First-principles data

compound	symmetry	case	method	work function [eV]
SrRuGe3	#107	(100) slab, 8.9-Å-thick slab	r2SCAN+SOC	3.7